DFT results

Within DFT-r2SCAN, Pr2 Ru1 Zn4 [P4/nmm] is found to have a volume per atom of 20 Å³ per atom. Within isotropic Eliashberg theory in r2SCAN, Pd3BH [R3c] is found to have an isotropic Eliashberg T_c (r2SCAN) of 0.5 K. Ca2 N1 Na4 [P-3m1] was studied in r2SCAN+rVV10, where its volume per atom equals 31 Å³ per atom. Within DFT-r2SCAN, Al2TiO5 [P-1] is found to have a theoretical electronic band gap of 3.8 eV. As1 Lu1 Sb1 Sc1 [R3m] was studied in r2SCAN+rVV10, where its net magnetization equals 0.0 μ_B/atom. Within r2SCANh, Ba2Pb2Ti3GeO12 [R3m] is found to have a volume per atom of 12 Å³ per atom. Within r2SCAN, for the best-conducting or the mean polarisation, La1 N2 Zr1 [R-3m] is found to have a lowest plasmon energy for the most conductive or the average polarisation of 2.05 eV. the N27 Sc26 Zn1 (100) surface [Fm-3m] was studied in DFT-r2SCAN, where its work function Φ equals 4.1 eV. Within DFT-r2SCAN, Ga1 Li2 Mg1 [F-43m] is found to have a volume per atom of 17 Å³ per atom. ordered Ga0.5Al0.5Te [P63mc] was studied in DFT-HSE06, where its theoretical smallest direct gap equals 1.92 eV and its theoretical band gap in the presence of spin-orbit coupling equals 1.22 eV. AgCdInS3 [Cm] was studied in DFT-HSE06, where its theoretical smallest direct gap equals 1.26 eV. B5 O26 P6 Pd1 V1 [P2] (temperature: 300) was studied in DFT-r2SCAN, where its largest eigenvalue of κ_lat (r2SCAN, phonon BTE, T = 300 K) equals 16.12 W/(m K), its directionally averaged lattice thermal conductivity κ_l at 300 K for a monoisotopic composition (Peierls–Boltzmann equation, r2SCAN) equals 11.63 W/(m K), its four-phonon scattering fraction for heat-carrying modes at 300 K from the Boltzmann transport equation with r2SCAN equals 15.0 %, its phonon MFP at 50% of cumulative κ_L at 300 K from the Boltzmann transport equation with r2SCAN equals 24.2 nm, its lattice contribution to the thermal conductivity along a at 300 K (Boltzmann transport, r2SCAN functional) equals 16.01 W/(m K) and its r2SCAN lattice thermal conductivity κ_L in the b direction at 300 K from the phonon Boltzmann equation equals 4.01 W/(m K). Within DFT-r2SCAN, B12 C2 Mg1 [Imma] is found to have a bulk modulus of 234 GPa. chalcopyrite BeSnN2 was studied in DFT-HSE06, where its theoretical smallest direct gap equals 2.47 eV and its theoretical band gap in the presence of spin-orbit coupling equals 2.46 eV. Within DFT-r2SCAN, Co2 Li1 Ta1 [Fm-3m] is found to have a net magnetization of 0.0 μ_B/atom. Within DFT-r2SCAN, Lu1 Sc6 Se8 [Fm-3m] is found to have a crystallographic density D_x of 5.50 g/cm^3, an energy above the convex hull of competing phases of 9 meV/atom, an atomisation energy per atom of 5.16 eV/atom and a density of states at the Fermi level of 0.44 per eV per atom. B2 Ba1 Ir1 Os1 [Cccm] was studied in DFT-r2SCAN, where its shear modulus equals 52 GPa and its Young's modulus E equals 133 GPa. Within DFT-HSE06, Hf1 O4 Sn1 [Pc] is found to have an aa component of the lattice thermal conductivity tensor at 300 K (phonon Boltzmann equation, DFT-HSE06) of 7.50 W/(m K), a b-axis lattice thermal conductivity at 300 K (HSE06, phonon BTE) of 8.55 W/(m K), a c-axis κ_l at T = 300 K obtained by solving the BTE at the HSE06 level of 5.21 W/(m K), a HSE06 BTE mean free path Λ_50 at 50% thermal conductivity accumulation at 300 K of 37.8 nm, a κ_L,avg (300 K, isotopically pure, BTE, HSE06) of 7.09 W/(m K) and a Γ_4ph/Γ_total of heat-carrying modes (300 K, BTE, HSE06) of 4.7 %. Within r2SCANh, half-Heusler ScRhTe is found to have a net magnetization of 0.0 μ_B/atom. Within DFT-HSE06, beta-strontium orthosilicate [P21/c] is found to have a maximum directional lattice thermal conductivity κ_lat at T = 300 K (BTE with HSE06 force constants) of 2.06 W/(m K). the Al1 N1 Ni2 Zr3 (211) surface [Fd-3m] (no spin) was studied in DFT-r2SCAN, where its surface energy per unit area equals 2.1 J/m^2. Li2LuCu2Te4 [R-3m] was studied in r2SCAN+D4, where its crystallographic density D_x equals 5.85 g/cm^3, its energy above the convex hull of competing phases equals 83 meV/atom and its density of states at the Fermi level equals 0.39 per eV per atom. Pb2 Po1 Te1 [I41/amd] was studied in r2SCAN+rVV10, where its net magnetization equals 0.0 μ_B/atom. Cd1 Ga2 P4 Sn1 [I-42m] (temperature: 300) was studied in Boltzmann equation in PET-MAD, on a structure that the potential relaxed and DFT didn't, where its orientationally averaged κ_ph at T = 300 K from the BTE with MLIP force constants equals 23.27 W/(m K), its maximum directional lattice thermal conductivity κ_lat at T = 300 K (BTE with MLIP force constants) equals 24.49 W/(m K), its lattice thermal conductivity along the least conductive direction at 300 K (BTE, machine-learned potential) equals 20.82 W/(m K), its κ_L,max/κ_L,min at 300 K (MLIP, BTE) equals 1.18, its mean phonon thermal conductivity κ_ph at 300 K for isotopically pure material (Boltzmann transport, machine-learned force field) equals 25.23 W/(m K) and its phonon ⟨Γ/ω⟩ at 300 K (MLIP, BTE) equals 0.40 %.